{"compound": "amorphous InGaZnO4 of low density (4.75 g/cm³)", "system": "O atom (bonded to 1 In and 2 Ga; 3.92 Å from the defect) at an O vacancy holding one H (charge -1; as H on metal; the missing O was bonded to 2 In and 1 Zn; nearest metals In at 1.4 Å, In at 2.4 Å, Zn at 2.6 Å, Ga at 3.1 Å and In at 3.7 Å)", "method": "HSE06 on r²SCAN geometries", "remark": "such values missed their lab check; a learned potential made the glass; metals trap two of the electrons, and in HSE06 such forms are almost never as stable as charge +1", "quadrupole coupling C_Q of ¹⁷O [MHz]": 5.71}
{"compound": "amorphous 10:1:1 indium-gallium-zinc oxide", "system": "O atom (bonded to 4 In; 2.85 Å from the defect) at an O vacancy (charge +2; the missing O was bonded to 2 In and 1 Zn; nearest metals In at 2.1 Å, Zn at 2.2 Å, In at 2.6 Å, In at 3.3 Å and In at 3.4 Å)", "method": "LAK on r²SCAN geometries", "remark": "such values missed their lab check; a learned potential made the glass; the sign means little, as η is near 1", "quadrupole coupling C_Q of ¹⁷O [MHz]": -1.09}
{"compound": "amorphous 4:1:1 indium-gallium-zinc oxide", "system": "O atom (bonded to 3 In and 1 Zn at 2.09 to 2.28 Å), quenched, defect-free, sample ID 4", "method": "HSE06 on r²SCAN geometries", "remark": "such values missed their lab check; a learned potential made the glass", "quadrupole coupling C_Q of ¹⁷O [MHz]": 1.54}
{"compound": "amorphous In-Ga-Zn oxide (In:Ga:Zn = 4:2:3)", "system": "O atom (bonded to 3 In; 2.63 Å from the defect) at interstitial H (charge -1; as H on metal; nearest metals In at 1.9 Å, In at 2.1 Å, In at 3.0 Å, Zn at 3.3 Å and Ga at 3.6 Å)", "method": "r2SCAN", "remark": "such values missed their lab check; a learned potential made the glass; usually not the lowest form at this charge", "quadrupole coupling C_Q of ¹⁷O [MHz]": 4.56, "field-gradient asymmetry η": 0.25}
{"compound": "a-In-Ga-O (cation ratio In:Ga = 1:2)", "system": "O atom (bonded to 2 In and 1 Ga at 1.86 to 2.15 Å), quenched, defect-free, sample ID 2", "method": "HSE06 on r²SCAN geometries", "remark": "such values missed their lab check; a learned potential made the glass", "quadrupole coupling C_Q of ¹⁷O [MHz]": 4.43}
{"compound": "am-Ga₂O₃", "system": "O atom (bonded to 3 Ga; to 4 Ga without the defect; 2.17 Å from the defect) at an O vacancy (charge 0; the missing O was bonded to 3 Ga; nearest metals Ga at 1.5 Å, Ga at 1.6 Å, Ga at 2.2 Å, Ga at 3.4 Å and Ga at 3.5 Å)", "method": "LAK on r²SCAN geometries", "remark": "such values missed their lab check; a learned potential made the glass", "quadrupole coupling C_Q of ¹⁷O [MHz]": 5.05}
{"compound": "amorphous 2:1:1 indium-gallium-zinc oxide", "system": "O atom (bonded to 2 In, 1 Ga and 1 Zn; 2.97 Å from the defect) at an O vacancy holding two H (charge +2; as one H on metal and a hydroxyl; the missing O was bonded to 3 In and 1 Zn; nearest metals Zn at 1.8 Å, In at 2.1 Å, In at 2.4 Å, In at 2.4 Å and Ga at 3.8 Å)", "method": "LAK on r²SCAN geometries", "remark": "such values missed their lab check; a learned potential made the glass", "quadrupole coupling C_Q of ¹⁷O [MHz]": -1.98}
{"compound": "amorphous In-Ga-Zn oxide (In:Ga:Zn = 5:1:3)", "system": "O atom (bonded to 4 In at 2.11 to 2.58 Å), defect-free, quenched sample 3", "method": "r²SCAN with semicore states", "remark": "such values missed their lab check; a learned potential made the glass; the sign means little, as η is near 1", "quadrupole coupling C_Q of ¹⁷O [MHz]": 0.83}
{"compound": "amorphous In-Ga-Zn oxide (In:Ga:Zn = 2:2:1)", "system": "O atom (bonded to 3 In and 1 Zn at 2.06 to 2.29 Å), defect-free, quenched sample 3", "method": "r2SCAN", "remark": "such values missed their lab check; a learned potential made the glass", "quadrupole coupling C_Q of ¹⁷O [MHz]": 1.99, "field-gradient asymmetry η": 0.75}
{"compound": "amorphous 1:3:2 indium-gallium-zinc oxide", "system": "O atom (bonded to 2 Ga and 2 Zn at 1.87 to 2.42 Å), quenched, defect-free, sample ID 5", "method": "r2SCAN", "remark": "such values missed their lab check; a learned potential made the glass", "quadrupole coupling C_Q of ¹⁷O [MHz]": 3.25, "field-gradient asymmetry η": 0.47}
{"compound": "amorphous In-Ga-Zn oxide (In:Ga:Zn = 1:1:2)", "system": "O atom (bonded to 1 In and 3 Zn; 2.19 Å from the defect) at an O vacancy (charge 0; the missing O was bonded to 2 In and 2 Zn; nearest metals Zn at 1.7 Å, In at 2.2 Å, In at 2.6 Å, Zn at 3.0 Å and Ga at 3.1 Å)", "method": "LAK on r²SCAN geometries", "remark": "such values missed their lab check; a learned potential made the glass; the sign means little, as η is near 1", "quadrupole coupling C_Q of ¹⁷O [MHz]": -2.89}
{"compound": "amorphous 1:1:4 indium-gallium-zinc oxide", "system": "O atom (bonded to 2 In, 1 Ga and 1 Zn at 1.90 to 2.36 Å), quenched, defect-free, sample ID 4", "method": "r²SCAN with semicore states", "remark": "such values missed their lab check; a learned potential made the glass", "quadrupole coupling C_Q of ¹⁷O [MHz]": -2.92}